1. SiSn (R-3m), -1% uniaxial strain along [0001]: OFR2 density of states within about 0.2 eV of the Fermi level 0.204 states/eV per atom, energy relative to the unstrained cell 1.336 meV/atom, uniaxial stress, positive in tension -1.141 GPa
2. Mg4LiAg2 (R-3m): TASK density of states within about 0.2 eV of the Fermi level 0.317 states/eV per atom
3. BaAgZn2Ga (Imm2, no. 44): r²SCAN density of states within about 0.2 eV of the Fermi level 0.425 states/eV per atom, Drude plasma energy (mean over directions) 4.257 eV, resistivity times mean free path, ρλ (mean over directions) 20.09 10⁻¹⁶ Ω m²
4. LaRuP (P63/mmc, no. 194): PBEsol (remark: doubtful: the average over energy may be far from the value at the Fermi level itself, and can even change the other way) density of states within about 0.2 eV of the Fermi level 0.909 states/eV per atom